trigonal Ga₆As₂PSb₃ (space group P31m) by DFT (LDA) => average volume per atom 24.7 Å³ per atom
Al4N3P (space group P3m1) by PET-MAD-S 1.6 (machine-learned potential) => average volume per atom 12.4 Å³ per atom
Mg3ZnO4 (space group Pm-3m) by rigid-ion Morse (force field) => average volume per atom 9.4 Å³ per atom
cubic GeAs₃ (space group Im3̄m) by DFT-PBE => average volume per atom 20.2 Å³ per atom
monoclinic ordered Hf₀.₇₅Zr₀.₂₅S₂ (space group P2/m) by PET-OMat-S+D3(BJ) (machine-learned potential) => average volume per atom 21.6 Å³ per atom
rhombohedral GaAl₄As₄Sb (space group R3m) by DFT-PBE => average volume per atom 24.9 Å³ per atom
orthorhombic ordered CeSi₀.₅Ge₀.₅ (space group Pmn2₁) by DFT (LDA) => average volume per atom 22.4 Å³ per atom
trigonal AlBN₂ (space group P3m1) by DFT-r2SCAN => average volume per atom 8.2 Å³ per atom
cubic Sc₄AlRu₃ (space group Im3̄m) by PET-OMat-S (machine-learned potential) => average volume per atom 17.1 Å³ per atom
L12 CuPt₃ by DFT-PBEsol => average volume per atom 14.2 Å³ per atom
hexagonal Be₃Ga (space group P6̄m2) by DFT-PBEsol => average volume per atom 11.0 Å³ per atom
rhombohedral CdZn₅O₆ (space group R3) by MACE-MPA-0 (machine-learned potential) => average volume per atom 13.1 Å³ per atom